[r2SCAN+rVV10] Au(111) [Fm3̄m] grown on Ba₂CaWO₆(101) [I4/m], coincidence cell 3 (remark: this method failed a lab check: work of separation): work per unit area to separate the interface into two free surfaces = 0.607 J/m²
[r2SCAN+rVV10] P213 FeSi(100) on Fd-3m Si(100): work per unit area to separate the interface into two free surfaces = 3.22 J/m², shortest nearest-neighbour distance across the interface = 2.24 angstrom, interfacial dipole energy = -0.0909 eV
[r2SCAN+rVV10] P-3m1 SrMg2As2(0001) on Immm CsS(010): work per unit area to separate the interface into two free surfaces = 0.411 J/m², shortest nearest-neighbour distance across the interface = 2.57 angstrom, interfacial dipole energy = 0.657 eV
[r2SCAN+rVV10] BP(111)B [F4̄3m] grown on MoSe₂(0001) [P6₃/mmc]: work per unit area to separate the interface into two free surfaces = 0.451 J/m², shortest nearest-neighbour distance across the interface = 3.39 angstrom, interfacial dipole energy = 0.502 eV
[r2SCAN+rVV10] Ti₅Te₄(110) [I4/m] grown on Cu₂CdGeTe₄(110) [I4̄2m] (remark: this method failed a lab check: work of separation): work per unit area to separate the interface into two free surfaces = 0.721 J/m²
[r2SCAN+rVV10] Ti₃O(0001) [P3̄1c] grown on La₂O₃(0001) [P3̄m1] (remark: this method failed a lab check: work of separation): work per unit area to separate the interface into two free surfaces = 2.18 J/m²
[r2SCAN+rVV10] BP(110) [F4̄3m] grown on BaSe(100) [Fm3̄m]: work per unit area to separate the interface into two free surfaces = 0.622 J/m², shortest nearest-neighbour distance across the interface = 2.22 angstrom, interfacial dipole energy = 2.48 eV
[r2SCAN+rVV10] Cu₂WS₄(001) [I4̄2m] grown on Ge(110) [Fd3̄m], coincidence cell 3: work per unit area to separate the interface into two free surfaces = 0.288 J/m², shortest nearest-neighbour distance across the interface = 2.48 angstrom, interfacial dipole energy = 0.284 eV
[r2SCAN+rVV10] YNiSb(100) [F4̄3m] grown on BaTiO₃(100) [P4mm]: work per unit area to separate the interface into two free surfaces = 1.65 J/m², shortest nearest-neighbour distance across the interface = 1.79 angstrom, interfacial dipole energy = -0.347 eV
[r2SCAN+rVV10] F-43m GaSb(111)B on P63mc CdS(0001)A: work per unit area to separate the interface into two free surfaces = 1.67 J/m², shortest nearest-neighbour distance across the interface = 2.48 angstrom, interfacial dipole energy = 0.322 eV
[r2SCAN+rVV10] PdTe₂(0001) [P3̄m1] grown on Au(111) [Fm3̄m], coincidence cell 2: work per unit area to separate the interface into two free surfaces = 1.24 J/m², shortest nearest-neighbour distance across the interface = 2.71 angstrom, contact potential difference Φ(PdTe₂) − Φ(Au) = -0.353 eV
[r2SCAN+rVV10] Au(110) [Fm3̄m] grown on TlBiS₂(101̄4) [R3̄m] (remark: this method failed a lab check: work of separation): work per unit area to separate the interface into two free surfaces = 1.24 J/m²